DFT-PBEsol run on HfPdPtSi₂Zr (Pmc2₁), -0.8% (010) biaxial strain finished: d_max from Pd to its first coordination shell = 3.080 angstrom, (010) out-of-plane strain = 0.581 %
DFT-PBE run on GeNiPdSi (Pmn2₁), +1.5% (001) biaxial strain finished: d_max from Pd to its first coordination shell = 3.007 angstrom, (001) out-of-plane strain = -1.503 %
DFT-PBEsol run on PdSi₂Ti (Pmc2₁) finished: d_max from Pd to its first coordination shell = 2.768 angstrom
DFT-PBE run on Ag₂PdSn (Pm), +1% (001) biaxial strain finished: d_max from Pd to its first coordination shell = 3.148 angstrom, (001) out-of-plane strain = -1.145 %